{"formula": "VCr", "case": "slab model of the (010) surface, ~10 Å thick ({110} of the parent cubic lattice), outermost Cr replaced by Fe", "xc": "r2SCAN", "calculated band gap [eV]": 0.00}
{"formula": "ordered In1.5Al0.5O3", "sg": "P-6m2, no. 187", "xc": "r2SCAN", "calculated lowest direct bandgap [eV]": 2.211}